[DFT-r2SCAN] rutile titanium dioxide (P42/mnm) (remark: doubtful: it includes the strain energy of another functional's geometry): E − E(P3121) = -140.5 meV/atom